At the HSE06 level, AgCa₂GaTe₄ [I-42m, no. 121] shows a formation energy per atom of -0.94 eV per atom.